DFT results

| Crystal | Symmetry | System | Theory | Remark | Result |
|---|---|---|---|---|---|
| CsNa$_2$As | No. 59 | neutral arsenic vacancy defect (VAs), 32-atom simulation cell | GGA-PBEsol | doubtful: the moment doesn't fit the electron count, so bands are partly filled on this k-mesh | net spin magnetization integrated over the cell 0.747 μB; largest atomic spin magnetic moment 0.027 μB |
| In$_3$GaAl$_4$P$_8$ | No. 156 | silicon dopant on a gallium site (SiGa), sublattice concentration 1/4 | LDA | doubtful | net spin magnetization integrated over the cell 0.340 μB; largest atomic spin magnetic moment 0.095 μB |
| Fe$_2$CoGa | No. 123 | neutral iron vacancy defect (VFe), 32-atom simulation cell | HSE06 | - | net spin magnetization integrated over the cell 56.69 μB; largest atomic spin magnetic moment 3.127 μB |
| BaV$_2$F$_6$ | No. 162 | neutral fluorine vacancy defect (Va$_{F}$), 27-atom simulation cell | r²SCAN+D3(BJ)-ATM | not the ground state | net spin magnetization integrated over the cell 19 μB; largest atomic spin magnetic moment 2.486 μB |
| LiSr$_2$CuO$_4$ | No. 123 | neutral copper antisite on the lithium site (CuLi), 32-atom simulation cell | vdW-DF2 | doubtful | net spin magnetization integrated over the cell 0.222 μB; largest atomic spin magnetic moment 0.078 μB |
| CsLaTe$_2$ | No. 166 | bismuth dopant on a tellurium site (BiTe), sublattice concentration 1/14 | r²SCAN+D3(BJ)-ATM | - | net spin magnetization integrated over the cell 1 μB; largest atomic spin magnetic moment 0.483 μB |
| alpha-arsenic telluride | No. 12 | manganese dopant on a tellurium site (MnTe) (site 3 of 3), sublattice concentration 1/18 | LDA | doubtful: the moment doesn't fit the electron count, so bands are partly filled on this k-mesh | net spin magnetization integrated over the cell 3.994 μB; largest atomic spin magnetic moment 4.280 μB |
| ilmenite-type calcium stannate | - | gallium dopant on a tin site (GaSn), 25% Ga substitution | GGA-PBEsol | - | net spin magnetization integrated over the cell 1 μB; largest atomic spin magnetic moment 0.158 μB |
| Sr$_2$AsI | No. 166 | bismuth dopant on a strontium site (BiSr), sublattice concentration 1/14 | GGA-PBEsol | doubtful: the moment doesn't fit the electron count, so bands are partly filled on this k-mesh | net spin magnetization integrated over the cell 0.836 μB; largest atomic spin magnetic moment 0.102 μB |
| In$_2$Ga$_5$Sb$_7$ | No. 160 | neutral gallium vacancy defect (VGa) (site 4 of 5), 42-atom simulation cell | r²SCAN | doubtful: the moment doesn't fit the electron count, so bands are partly filled on this k-mesh | net spin magnetization integrated over the cell 0.685 μB; largest atomic spin magnetic moment 0.112 μB |
| NbAsO5 | P4/n | Hf substituting for Nb, 1 in 4 | LDA | - | net spin magnetization integrated over the cell 1 μB |
| gamma-nickel orthosilicate | - | iridium dopant on a silicon site (IrSi), sublattice concentration 1/4 | vdW-DF2 | doubtful: the moment doesn't fit the electron count, so bands are partly filled on this k-mesh | net spin magnetization integrated over the cell 14.83 μB; largest atomic spin magnetic moment 1.514 μB |